crystal & system & functional & remark & Li–Si bond-stretching force constant (7th closest Si atom among the neighbours of Li and of its original site) [eV/Å²] \\
\hline
4H-SiC & lithium on the carbon site (Li$_{\mathrm{C}}$), 4H, C k site, +1 charge state, off-center Li, resembling a vacancy–interstitial pair & PBEsol & from a small supercell, whose images affect the defect strongly; sensitive to a small gap between the defect's levels & 0.0 \\